Calculated properties

Crystal; Space group; Case; Method; Remark; Result
diamond cubic silicon; Fd-3m, #227; substitutional beryllium impurity, total magnetic moment 1 μB for q = -1 and 0 μB for q = -2; DD-r²SCAN; such barriers missed their lab check, and real ones can be far lower; classical capture barrier from the configuration-coordinate curves (electron capture at charge -1) 0.37 eV
α-quartz silica; P3221, #154; cadmium substituting for silicon, total magnetic moment 1 μB for q = +1 and 0 μB for q = 0; HISS; "it has rearranged away from the named sites; the same atoms are lower as another defect; from an extrapolated curve; such barriers missed their lab check, and real ones can be far lower"; classical capture barrier from the configuration-coordinate curves (hole capture at charge 0) 0.06 eV